Computed values

Within DFT-r2SCAN, La₈Co₃Zn₂ [P2/m] is found to have a mean Bader charge (La) of 0.94 e, a mean Bader charge (Co) of -1.59 e and a mean Bader charge (Zn) of -1.37 e.